Simulation summary

According to DFT-PBEsol, SrAu₂AgZn₂ (space group P3̄m1) has a density of states N(E) averaged over approximately EF ± 0.2 eV of 0.374 states/eV per atom. At the HSE06+D3(BJ) level, In substituting for Sn (site 1 of 2) in CdSnO2 (space group P21/m) (1 in 8) shows a calculated width of the largest electronic gap close to EF of 0.748 eV, a calculated energy of the lowest unoccupied state relative to the highest occupied state of 0.748 eV, a total spin moment per cell of 1 μ_B and a maximum local spin moment of 0.074 μ_B. According to DFT-r2SCAN, the (112̄0) surface of LaAu₄AgGa₂ (space group R3̄m) (6.7 Å thick layer) has a surface energy of 0.85 J/m^2. According to DFT-r2SCAN, a Zr-for-Sc substitution in ScIrSn (space group P4/nmm) (on 1 of 8 sublattice sites) (remark: doubtful: the average over energy may be far from the value at the Fermi level itself, and can even change the other way) has a density of states N(E) averaged over approximately EF ± 0.4 eV of 0.403 states/eV per atom. According to mBEEF, Ca₄MgTe₃S₂ (space group Imm2) (remark: doubtful: the cell and its end members may not have kept one structure) has an energy relative to the composition-weighted average of Ca₄MgS₅ and Ca₄MgTe₅ in their Immm forms of 56.67 meV per atom. According to DFT-PBEsol, a neutral native Rb interstitial in RbNiInCl₆ (space group P312) (pure-element reservoirs, 27-atom supercell) has a defect formation enthalpy ΔHf of -1.71 eV. According to r²SCAN+rVV10, the (100) surface of TiVC (space group I4̄m2) (8.2 Å thick layer) has a surface energy of 2.38 J/m^2. According to DFT-PBEsol, the (100) surface of Mn₂CrGeN (space group I4/mcm) (7.8 Å thick layer) (remark: doubtful) has a magnetic moment per atom of 0.95 μB/atom. At the DFT-PBEsol level, TiNi₂Si₆ (space group P3̄m1) shows a density of states N(E) averaged over approximately EF ± 0.4 eV of 0.378 states/eV per atom. At the r²SCANh level, Rb₂TiBrCl₅ (space group I4mm) shows a calculated electronic band gap of 2.99 eV. At the SevenNet-l3i5 (machine-learned potential) level, MgAl₂B₆ (space group P6/mmm) shows a bulk elastic modulus of 175 GPa. At the r²SCAN+rVV10 level, ScFe₆Ga₆ (space group C2/m) shows a density of states N(E) averaged over approximately EF ± 0.4 eV of 0.466 states/eV per atom, a spin polarisation near the Fermi level of 1.48 % and a maximum local spin moment of 2.437 μ_B. According to DFT-r2SCAN, an I-for-Te substitution (site 9 of 9) in ordered ZnS₀.₁Te₀.₉ (space group Cm) (5.56% I doping) (remark: doubtful) has a total spin moment per cell of 0.107 μ_B and a maximum local spin moment of 0.014 μ_B. At the DFT-r2SCAN level, the (101̄1) surface of Fe₄Co₃ (space group R3̄m) (10.1 Å thick layer) shows a surface energy of 2.96 J/m^2. At the DFT-HSE06 level, BaNiGe₂ (space group P2₁/m) shows a V/N of 21.6 Å³/atom. At the SevenNet-0 (machine-learned potential) level, the (112̄0) surface of ordered Cs₀.₅Rb₀.₅YSe₂ (space group P6̄m2) (10.4 Å thick layer) shows a surface energy of 0.44 J/m^2. At the AM05 level, BeSb₂ (space group C2/c) (remark: doubtful: it includes the strain energy of another functional's geometry) shows an E_form of 0.10 eV/atom. At the r²SCAN+SOC level, the (112̄0) surface of Ta₄CN₃ (space group P6̄m2) (4.4 Å thick layer) shows a surface energy of 3.34 J/m^2. At the HISS level, the (100) surface of Tl3In2I5 (space group C2/m) (14.0 Å film) (remark: doubtful: the cells may differ in a second way, such as a distortion that only some of them made, so their differences needn't come from the stated change) shows a calculated direct band gap of 2.937 eV. According to DFT-r2SCAN, La2Ir3PdAl4 (space group P-4m2) has a density of states N(E) averaged over approximately EF ± 0.4 eV of 0.606 states/eV per atom. At the PET-OMat-S (machine-learned potential) level, Ti₃AsSe₃ (space group P6₃/m) shows a lowest zone-centre optic mode frequency (negative when imaginary) of 81.63 1/cm. According to TPSSh, As substituting for Sb (next to 4 Al) in GaAl3Sb4 (space group Amm2) (1 in 16) has a calculated width of the largest electronic gap close to EF of 1.165 eV and a calculated energy of the lowest unoccupied state relative to the highest occupied state of 1.165 eV. According to DFT (LDA), Ir substituting for Ta in Ta2PdS6 (space group C2/m) (1 in 6) has a density of states N(E) averaged over approximately EF ± 0.4 eV of 0.185 states/eV per atom. At the PBEsol+D3(BJ) level, ordered KIn₀.₅Ga₀.₅Te₂ (space group I4̄) (remark: doubtful: it relaxed to a cell whose proportions differ from the given one's by over 8%) shows a hole conductivity effective mass (directional harmonic mean) of 0.331 mₑ. At the PET-MAD-S 1.6 (machine-learned potential) level, a Sb-for-Sn substitution (site 1 of 2) in MoReSn₂S₈ (space group P1) (on 1 of 6 sublattice sites) (remark: doubtful: it includes the strain energy of another functional's geometry) shows a substitution energy E_sub of 0.54 eV. According to DFT-HSE06, the (100) surface of ordered InAs₀.₈Sb₀.₂ (space group Imm2) (8.7 Å thick layer) has an E_vac − E_VBM of 5.22 eV. At the DFT-r2SCAN level, Mg5ZnGa6 (space group Immm) shows an E_form of -0.09 eV/atom. According to r²SCAN+D3(BJ), a Bi-for-Te substitution (site 3 of 3) in ordered InSbSe₁.₅Te₁.₅ (space group P1) (on 1 of 9 sublattice sites) has a density of states N(E) averaged over approximately EF ± 0.4 eV of 0.261 states/eV per atom. At the DFT-PBEsol level, Mg₃ZnAl (space group C2/m) (remark: without LO-TO splitting) shows a maximum zone-center phonon frequency (no LO-TO splitting) of 305 1/cm. According to LDA+SOC, UMoC₂ (space group Pnma) (remark: doubtful: it includes the strain energy of another functional's geometry) has an E_form of -0.35 eV/atom. According to HSEsol, the (100) surface of ZrAg₂ (space group I4/mmm) (8.8 Å thick layer) has a calculated electronic band gap of 0.00 eV. According to DFT-r2SCAN, neutral Ga on the As site in Ga₄N₂AsSb (space group P4̄m2) (pure-element reservoirs, 32-atom supercell) has a defect formation enthalpy ΔHf of 1.38 eV.